Simulation summary

crystal, space group, case, method, remark, result
CaReBr5Cl, P1, on the lattice of CaMnBr5Cl, HSE06 hybrid DFT, -, computed band-gap energy 2.4 eV
SrCaSb₄, P1̄, +0.5% biaxial strain in the (001) plane, DFT (PBEsol), without LO-TO splitting, highest Γ-point phonon frequency 173 cm⁻¹
Cd2SeTe, R3m, -, PBEsol on HSE06 bands with spin–orbit coupling, -, "μh,ab (300 K) 160.0 cm²/Vs; c-axis hole mobility at room temperature 27.82 cm²/Vs; longitudinal hole mobility μh (along the stress, T = 300 K) 27.82 cm²/Vs; 300 K mobility of holes averaged over directions perpendicular to the stress 160.0 cm²/Vs"
Ca₃SnGe₂Te₆, P1, -, PET-MAD-S 1.6 (machine-learned potential), -, shear sound speed (polycrystalline) 2.115 km/s; θD from elastic constants 220.8 K
ScInS2, P63/mmc, -4.5% biaxial strain in the (0001) plane, N12, -, lowest optical-branch frequency at the BZ center (negative for an imaginary mode) 23.13 cm⁻¹
TiZn5, Cmmm, -, DFT (PBEsol), -, enthalpy of formation -0.1 eV/atom
NbV₃O₁₀, Pm, -, rVV10, -, enthalpy of formation -2.5 eV/atom
Fe₂Co₃Ge, P3̄m1, "-3% uniaxial strain along [0001], other dimensions held", HSE06 hybrid DFT, -, magnetization M 1.8 μB/atom